First-principles data

We ran r2SCAN + SOC on InLiCs2Cl6 (R-3m, No. 166) and found that its r²SCAN energy gap with spin-orbit interaction is 4.02 eV.
When Sr3La(CN2)2F5 (Cm) is calculated with r2SCAN + SOC, the r²SCAN energy gap with spin-orbit interaction is 4.26 eV.
We ran r2SCAN + SOC on barium metasilicate (BaSiO3) (P-1, No. 2) and found that its r²SCAN energy gap with spin-orbit interaction is 4.93 eV.
When HfCaN2 (R-3m, No. 166) is calculated with r2SCAN + SOC, the r²SCAN energy gap with spin-orbit interaction is 0.83 eV.
When WYO4Br (P-1, No. 2) is calculated with r2SCAN + SOC, the r²SCAN energy gap with spin-orbit interaction is 2.95 eV.
We ran r2SCAN + SOC on NaTlF4 (P3121) and found that its r²SCAN energy gap with spin-orbit interaction is 3.01 eV.
When NbLaSr2N4 (Pmn2_1, No. 31) is calculated with r2SCAN + SOC, the r²SCAN energy gap with spin-orbit interaction is 2.08 eV.
We ran r2SCAN + SOC on KLi2AgBr4 (I-42m) and found that its r²SCAN energy gap with spin-orbit interaction is 3.59 eV.
When CdHClF2 (P2_1/m, No. 11) is calculated with r2SCAN + SOC, the r²SCAN energy gap with spin-orbit interaction is 3.24 eV.
When C7H6AuCl3N2 (Cc, No. 9) is calculated with r2SCAN + SOC, the r²SCAN energy gap with spin-orbit interaction is 1.95 eV.
We ran r2SCAN + SOC on ZrTlKS3 (P2_1/m, No. 11) and found that its r²SCAN energy gap with spin-orbit interaction is 1.26 eV.
We ran r2SCAN + SOC on SnSrSe2 (Pmn2_1, No. 31) and found that its r²SCAN energy gap with spin-orbit interaction is 0.73 eV.
When Zn4NaP3 (R-3m, No. 166) is calculated with r2SCAN + SOC, the r²SCAN energy gap with spin-orbit interaction is 0.68 eV.
When NaCdInBr6 (P312) is calculated with r2SCAN + SOC, the r²SCAN energy gap with spin-orbit interaction is 2.81 eV.
We ran r2SCAN + SOC on Ag3TeI (R3, No. 146) and found that its r²SCAN energy gap with spin-orbit interaction is 1.02 eV.
We ran r2SCAN + SOC on KZn4As3 (R-3m) and found that its r²SCAN energy gap with spin-orbit interaction is 0.25 eV.
We ran r2SCAN + SOC on BaGaB4O8(OH)·H2O (P-1, No. 2) and found that its r²SCAN energy gap with spin-orbit interaction is 5.68 eV.
When Cs4InSbCl12 (P4/mmm) is calculated with r2SCAN + SOC, the r²SCAN energy gap with spin-orbit interaction is 1.29 eV.
We ran r2SCAN + SOC on TlTaCl6 (C2/c) and found that its r²SCAN energy gap with spin-orbit interaction is 2.92 eV.
We ran r2SCAN + SOC on ZnCe2BaP4 (Cmcm, No. 63) and found that its r²SCAN energy gap with spin-orbit interaction is 0.65 eV.
We ran r2SCAN + SOC on C13H16S5 (P21) and found that its r²SCAN energy gap with spin-orbit interaction is 2.21 eV.
We ran r2SCAN + SOC on SrAu2S4O16 (Fddd, No. 70) and found that its r²SCAN energy gap with spin-orbit interaction is 2.27 eV.
We ran r2SCAN + SOC on chursinite (Hg3AsO4) and found that its r²SCAN energy gap with spin-orbit interaction is 1.09 eV.
When K3La(BO3)2 (Pnnm) is calculated with r2SCAN + SOC, the r²SCAN energy gap with spin-orbit interaction is 3.62 eV.